Simulation summary

Y5Ti3N8 in R-3m, +0.8% uniaxial strain along [1-100] by HSE06 hybrid DFT → electronic density of states near the Fermi level (within about 0.4 eV) 0.223 states/eV per atom, energy difference ΔE with respect to the unstrained lattice 0.877 meV/atom, longitudinal stress in uniaxial tension (+) or compression (−) 2.839 GPa
MgHf2Ni9 in P4/mmm, +1.6% biaxial strain in the (001) plane by r2SCAN meta-GGA → electronic density of states near the Fermi level (within about 0.4 eV) 0.598 states/eV per atom, spin polarization near the Fermi level -38.70 %, largest local magnetic moment (spin contribution) 0.525 Bohr magnetons, average of the two in-plane principal stresses (tension taken as positive) 3.729 GPa
CrRhNi2 in F222, +2.4% biaxial strain in the (001) plane, other dimensions held by mBEEF → electronic density of states near the Fermi level (within about 0.4 eV) 1.006 states/eV per atom, spin polarization near the Fermi level -19.67 %, largest local magnetic moment (spin contribution) 3.123 Bohr magnetons
Ca3MgGa16 in Pm, monoclinic by r2SCAN meta-GGA → electronic density of states near the Fermi level (within about 0.4 eV) 0.176 states/eV per atom
BaSrCdLaTe4 in Imma, orthorhombic, ordered, space group Imma, 50% unlike pairs by DFT (PBEsol) (remark: doubtful: the average over energy may be far from the value at the Fermi level itself, and can even change the other way) → electronic density of states near the Fermi level (within about 0.4 eV) 0.464 states/eV per atom
Ti8Mn3Ag in P4/mmm by optB88-vdW → electronic density of states near the Fermi level (within about 0.4 eV) 1.190 states/eV per atom
Fe3CoPtNi7 in Pmmm by r²SCAN+rVV10 → electronic density of states near the Fermi level (within about 0.4 eV) 0.541 states/eV per atom, spin polarization near the Fermi level -47.70 %, largest local magnetic moment (spin contribution) 3.211 Bohr magnetons
Y6Ir3CoNi2Zn3 in Imm2, -0.75% uniaxial strain along [001] by DFT (PBEsol) → electronic density of states near the Fermi level (within about 0.4 eV) 0.670 states/eV per atom, energy difference ΔE with respect to the unstrained lattice 0.413 meV/atom, longitudinal stress in uniaxial tension (+) or compression (−) -0.856 GPa
ZrW4Se10 in P-3m1, trigonal by GFN1-xTB (tight binding) → electronic density of states near the Fermi level (within about 0.4 eV) 0.510 states/eV per atom
GeTeSe in P-3m1, trigonal by HSE06 hybrid DFT → electronic density of states near the Fermi level (within about 0.4 eV) 0.377 states/eV per atom
La6FeCoC8 in P-1, triclinic by DFT (PBEsol) → electronic density of states near the Fermi level (within about 0.4 eV) 0.457 states/eV per atom
PuAl3 in Pm-3m, cubic, biaxially strained by +4.5% in the (001) plane, cell otherwise fixed by mBEEF → electronic density of states near the Fermi level (within about 0.4 eV) 1.085 states/eV per atom, largest local magnetic moment (spin contribution) 5.470 Bohr magnetons, energy difference ΔE with respect to the unstrained lattice 43.70 meV/atom, average of the two in-plane principal stresses (tension taken as positive) 7.568 GPa
NbWRu2Ni4Si10 in C2, monoclinic by LAK → electronic density of states near the Fermi level (within about 0.4 eV) 0.226 states/eV per atom
VMo3B4 in P-1, triclinic by DFT-LDA → electronic density of states near the Fermi level (within about 0.4 eV) 0.519 states/eV per atom
Co3RuAg6Cu6 in Pm, monoclinic, +1% axial strain along [100] at fixed cross-section by HISS → electronic density of states near the Fermi level (within about 0.4 eV) 0.256 states/eV per atom, spin polarization near the Fermi level -16.12 %, largest local magnetic moment (spin contribution) 2.169 Bohr magnetons
C18H8N4Se2 in C2/m, monoclinic, at 1 GPa by TASK → electronic density of states near the Fermi level (within about 0.4 eV) 0.123 states/eV per atom
YAu2Sn in Fm-3m, cubic by BEEF-vdW → electronic density of states near the Fermi level (within about 0.4 eV) 0.341 states/eV per atom
La5Ag2Sn in I4/mcm, tetragonal by DFT-LDA → electronic density of states near the Fermi level (within about 0.4 eV) 1.317 states/eV per atom
CaLaScCu6 in P6/mmm, hexagonal, using the CaLaGdCu6 cell parameters by HSE06 hybrid DFT → electronic density of states near the Fermi level (within about 0.4 eV) 0.562 states/eV per atom
ZrPt6Ag in Amm2, orthorhombic by DFT (PBEsol) → electronic density of states near the Fermi level (within about 0.4 eV) 0.775 states/eV per atom, configurational energy (P4/mmm ordering taken as zero) 10.21 meV/atom
HfTiZr2Te8 in C2, monoclinic by r²SCAN+D3(BJ) → electronic density of states near the Fermi level (within about 0.4 eV) 0.329 states/eV per atom
La4AsSe7 in P-4m2, tetragonal, using the La4AsTe7 cell parameters by r2SCAN meta-GGA → electronic density of states near the Fermi level (within about 0.4 eV) 0.213 states/eV per atom
VSb3S8 in R-3m, rhombohedral, using the VSb3Se8 cell parameters by vdW-DF2 → electronic density of states near the Fermi level (within about 0.4 eV) 0.575 states/eV per atom, spin polarization near the Fermi level 1.39 %, largest local magnetic moment (spin contribution) 0.323 Bohr magnetons
Ta7Pt6 in R-3m, rhombohedral, -1.5% axial strain along [11-20] at fixed cross-section by r2SCAN meta-GGA → electronic density of states near the Fermi level (within about 0.4 eV) 0.640 states/eV per atom, energy difference ΔE with respect to the unstrained lattice 6.089 meV/atom, longitudinal stress in uniaxial tension (+) or compression (−) -7.981 GPa
In2Sc3Ga2As7 in I4mm, tetragonal by DFT (PBEsol) → electronic density of states near the Fermi level (within about 0.4 eV) 0.373 states/eV per atom
La4Ni3PtO10 in P-1 by DFT (PBEsol) → electronic density of states near the Fermi level (within about 0.4 eV) 0.218 states/eV per atom, spin polarization near the Fermi level -31.71 %, largest local magnetic moment (spin contribution) 1.264 Bohr magnetons
Mn5B2 in C2/c, monoclinic by DFT-LDA (remark: doubtful) → electronic density of states near the Fermi level (within about 0.4 eV) 1.042 states/eV per atom, spin polarization near the Fermi level 9.45 %, largest local magnetic moment (spin contribution) 1.521 Bohr magnetons
NbW3Se7Te in P3m1 by TASK → electronic density of states near the Fermi level (within about 0.4 eV) 0.224 states/eV per atom
Hf2Ta7C6 in P1, triclinic by DFT (PBEsol) → electronic density of states near the Fermi level (within about 0.4 eV) 0.281 states/eV per atom
NbW2MoS8 in P3m1, trigonal, +2.4% axial strain along [1-100] at fixed cross-section by HSE12 → electronic density of states near the Fermi level (within about 0.4 eV) 0.160 states/eV per atom
TiNbMoCu in Pmmm, +1.5% biaxial strain in the (001) plane, other dimensions held by DFT (PBEsol) → electronic density of states near the Fermi level (within about 0.4 eV) 0.885 states/eV per atom, energy difference ΔE with respect to the unstrained lattice 7.531 meV/atom, average of the two in-plane principal stresses (tension taken as positive) 5.420 GPa
LaPdZn in Pnma, orthorhombic by DFT (PBEsol) → electronic density of states near the Fermi level (within about 0.4 eV) 0.653 states/eV per atom